First-principles data

At the DFT (r2SCAN) level, magnesium vanadium germanide (MgV$_{6}$Ge$_{6}$) [P6/mmm] shows a worst-axis ρ$_{0λ}$ of 30.9 ×10⁻¹⁶ Ω m².
According to DFT (r2SCAN), titanium tin antimonide (Ti$_{4}$SnSb) [I4mm] has a worst-axis ρ$_{0λ}$ of 33.0 ×10⁻¹⁶ Ω m².